Calculated properties

a Si dangling bond (backed by three Si) near the interface of HfO2/SiO2 on Si(001), 0.4 Å into the Si from interface 1, the upper (001) face of Si against SiO2, total charge 0, reaction: Si-H → bare Si + H in a nearby bond; r2SCAN + transition-state theory with a kT/h prefactor (remark: one path at one site in one model; the products have a lower arrangement; the same calculation in HSE06 missed its lab check); log10 of the zero-point-corrected reverse rate per second (at 125 °C): 5.4; log10 of the zero-point-corrected reverse rate per second (at 400 °C): 8.7
gaseous GeCl2(OH), name: dichloro(hydroxo)germanium; ωB97M-V//ωB97X-D3(BJ); Cl 3p share of the orbital emptied by vertical ionization: 32 %; Ge 4s share of the orbital emptied by vertical ionization: 26 %; Ge 4p share of the orbital emptied by vertical ionization: 24 %; O 2p share of the orbital emptied by vertical ionization: 13 %; share of the orbital emptied by vertical ionization that lies outside the free atoms' occupied shells: 5 %; root-mean-square radius of the orbital emptied by vertical ionization: 1.9 Å
reaction CH3CH2OH* + F* → CH3CH2O* + HF* on Ir(111) precovered with 11.6 F per nm², 1.03 nm² surface supercell; harmonic transition-state theory on r2SCAN+rVV10//rev-vdW-DF2 (remark: the same calculation in rev-vdW-DF2 missed its lab check on clean surfaces' barriers; only an estimate, as no saddle converged; may be too fast, as any rise to the separated fragments isn't counted); log10 of the forward rate constant in s⁻¹ (200 °C, per site at unit coverages): 10.6; log10 of the forward rate constant in s⁻¹ (300 °C, per site at unit coverages): 11.0; log10 of the forward rate constant in s⁻¹ (400 °C, per site at unit coverages): 11.4
bixbyite indium oxide, (H_i–Al_In) defect complex, charge +1, C1 symmetry, local vibrational mode: the 2nd highest of 4, a bend or wag of H across its bond to O; DFT-r2SCAN; harmonic wavenumber: 989 cm-1; harmonic wavenumber (D in place of the defect's H): 720 cm-1
aqueous-phase [TaF4(OH)2]−, geometry: octahedral, multiplicity: 1; ωB97M-V/SMD//B3LYP-D4 with no outer waters; lowest Wiberg bond order from Ta to F: 0.63; highest Wiberg bond order from Ta to F: 0.65; Wiberg bond order from Ta to hydroxide: 0.88
tetragonal zirconia, point defect Ce_Zr, atoms exchanged with reservoirs of the pure elements; rev-vdW-DF2 with HSE06 band edges (remark: not checked against measurements); formation energy with Fermi level in mid gap: 0.49 eV; most stable charge with Fermi level in mid gap: 0.00 e
romarchite (tin monoxide), point defect Ag_Sn, atoms exchanged with reservoirs of the pure elements; rev-vdW-DF2 with HSE06 band edges (remark: an unsure finite-size correction; not converged with the cell's size; not checked against measurements); formation energy with Fermi level in mid gap: 1.70 eV; most stable charge with Fermi level in mid gap: -1 e
gas-phase dissociative ionization e⁻ + HfCpCl2 → HfCpCl + Cl⁺ + 2 e⁻; ωB97M-V//ωB97X-D3(BJ) (remark: not checked against measurements; a ground state's spin is unsure; spin-contaminated); thermochemical threshold energy at 0 K: 18.16 eV
amorphous multicomponent oxide with In, Ga and Zn cations in a mole ratio of 2:1:3, O atom (neighbours Zn at 2.01 Å (which has 4 O), In at 2.19 Å (6 O), In at 2.21 Å (6 O), In at 2.23 Å (6 O)), defect-free quenched configuration #1; HSE06 ΔSCF on r2SCAN geometries (remark: not checked against measurements; a learned potential made the glass); core-level O 1s binding-energy shift (relative to its element's mean in the defect-free film): -0.13 eV
Si-terminated (210) surface of HfSi (indexed with b < c < a) with a layer of adsorbed Br atoms, 1.07 nm² surface supercell; harmonic free energies on r2SCAN+rVV10//rev-vdW-DF2 (remark: not checked against measurements; rough, and ignores reactions); equilibrium coverage (200 °C, under 10 Pa of Br2): 8.4 per nm²; equilibrium coverage (300 °C, under 10 Pa of Br2): 7.5 per nm²; equilibrium coverage (400 °C, under 10 Pa of Br2): 7.5 per nm²
uncovered (110) face of molybdenum, surface Mo atom (bonded to 10 Mo, and to O and C of the adsorbate; level with the adsorbate-free surface's top heavy atom; one of 4 alike) beside the adsorbed product of the step Ru(dmbd)(CO)3 → Ru(dmbd)(CO)2* + CO* (dmbd = 2,3-dimethylbutadiene), areal coverage of 0.89 per square nanometer; RPBE ΔSCF on r2SCAN+rVV10 geometries (remark: its lab check passed, but had no case like this; the product may have lower forms); core-level Mo 3d5/2 binding energy (from the Fermi level, calibrated to one measured line): 227.87 eV; core-level Mo 3d5/2 binding-energy shift (relative to the substrate's own line): -0.03 eV
am-Ga2O3, Ga atom (bonded to 5 O; 2.97 Å from the defect) at an O vacancy (charge 0; the missing O was bonded to 3 Ga; nearest metals Ga at 1.4 Å, Ga at 1.6 Å, Ga at 2.1 Å, Ga at 3.0 Å and Ga at 3.4 Å); DFT-r2SCAN (remark: such values missed their lab check; a learned potential made the glass); quadrupole coupling C_Q of ⁷¹Ga: 15.6 MHz; field-gradient asymmetry η: 0.20